Computed values

When the Ca3SnO (110) [Pm-3m]/Ca3GeO (121) [Imma] interface is calculated with r²SCAN+rVV10 with HSE06 band edges, the barrier height for holes going from Ca3SnO to Ca3GeO is 0.370 eV and the barrier height for electrons going from Ca3GeO to Ca3SnO is 0.000981 eV.
When the yttrium orthovanadate (110) [I4_1/amd]/Cu2CdSiS4 (110) [Pmn2_1] interface is calculated with r²SCAN+rVV10 with HSE06 band edges, the barrier height for holes going from YVO4 to Cu2CdSiS4 is -3.23 eV and the barrier height for electrons going from Cu2CdSiS4 to YVO4 is -1.13 eV.
When Pm-3m CsHgF3(100) on P212121 BaGeO3(001) is calculated with r²SCAN+rVV10 with HSE06 band edges, the barrier height for holes going from CsHgF3 to BaGeO3 is 0.191 eV and the barrier height for electrons going from BaGeO3 to CsHgF3 is -2.98 eV.
We ran r²SCAN+rVV10 with HSE06 band edges on the CsS (011) [Immm]/strontium titanate (110) [Pm-3m] interface and found that its barrier height for holes going from CsS to SrTiO3 is 1.97 eV and its barrier height for electrons going from SrTiO3 to CsS is 1.34 eV.
We ran r²SCAN+rVV10 with HSE06 band edges on Fm-3m K2S(111) on F-43m CdTe(110) and found that its barrier height for holes going from K2S to CdTe is 0.725 eV and its barrier height for electrons going from CdTe to K2S is 2.79 eV.
We ran r²SCAN+rVV10 with HSE06 band edges on the lanthanum borate (101) [Pnma]/GeAsSe (001) [Pnna] interface and found that its barrier height for holes going from LaBO3 to GeAsSe is -1.01 eV and its barrier height for electrons going from GeAsSe to LaBO3 is 3.44 eV.
When the tungsten diselenide (0001) [P6_3/mmc]/gallium antimonide (110) [F-43m] interface, coincidence cell 3 is calculated with r²SCAN+rVV10 with HSE06 band edges, the barrier height for holes going from WSe2 to GaSb is -0.544 eV and the barrier height for electrons going from GaSb to WSe2 is 0.257 eV.
We ran r²SCAN+rVV10 with HSE06 band edges on the magnesium aluminate (111) [Fd-3m]/tungsten diselenide (0001) [P6_3/mmc] interface and found that its barrier height for holes going from MgAl2O4 to WSe2 is -0.504 eV and its barrier height for electrons going from WSe2 to MgAl2O4 is 5.35 eV.
We ran r²SCAN+rVV10 with HSE06 band edges on the AlGaN2 (010) [Pmc2_1] [wurtzite (10-10)]/calcium magnesium nitride (0001) [P-3m1] interface and found that its barrier height for holes going from AlGaN2 to CaMg2N2 is -1.26 eV and its barrier height for electrons going from CaMg2N2 to AlGaN2 is -0.181 eV.
We ran r²SCAN+rVV10 with HSE06 band edges on the Na2PtO2 (001) [Immm]/aluminum phosphide (110) [F-43m] interface and found that its barrier height for holes going from Na2PtO2 to AlP is 1.14 eV and its barrier height for electrons going from AlP to Na2PtO2 is 2.07 eV.
We ran r²SCAN+rVV10 with HSE06 band edges on Pm-3m CsPbCl3(100) on P4/nmm SrTiN2(001) and found that its barrier height for holes going from CsPbCl3 to SrTiN2 is 0.336 eV and its barrier height for electrons going from SrTiN2 to CsPbCl3 is -0.0286 eV.
We ran r²SCAN+rVV10 with HSE06 band edges on Pnnm InS(010) on P-3m1 AgScSe2(10-12) and found that its barrier height for holes going from InS to AgScSe2 is -0.264 eV and its barrier height for electrons going from AgScSe2 to InS is 0.274 eV.
When F-43m ErNiSb(110) on P63/mmc MoTe2(0001) is calculated with r²SCAN+rVV10 with HSE06 band edges (remark: 4f levels left out), the barrier height for holes going from ErNiSb to MoTe2 is 0.758 eV and the barrier height for electrons going from MoTe2 to ErNiSb is -0.0529 eV.
When the zirconium molybdate (001) [C2/c]/antimony selenide (100) [Pnma] interface is calculated with r²SCAN+rVV10 with HSE06 band edges, the barrier height for holes going from ZrMo2O8 to Sb2Se3 is -3.20 eV and the barrier height for electrons going from Sb2Se3 to ZrMo2O8 is -0.212 eV.
When the alumina (100) [C2/m]/cadmium sulfide (100) [F-43m] interface is calculated with r²SCAN+rVV10 with HSE06 band edges, the barrier height for holes going from Al2O3 to CdS is -1.86 eV and the barrier height for electrons going from CdS to Al2O3 is 2.67 eV.
In experiments on the interface of Ga2O3 with ZrO2, the valence band offset is 0.3 eV (ZrO2's edge is the higher, Ga2O3 is beta phase). In experiments on the interface of ZrO2 with Ga2O3 (β), the conduction band offset is 1.2 eV (in size, (-201) face, ZrO2 by ALD). We ran r²SCAN+rVV10 with HSE06 band edges on the gallium oxide (01-12) [R-3c]/zirconia (110) [Fm-3m] interface and found that its barrier height for holes going from Ga2O3 to ZrO2 is -0.656 eV and its barrier height for electrons going from ZrO2 to Ga2O3 is -1.02 eV.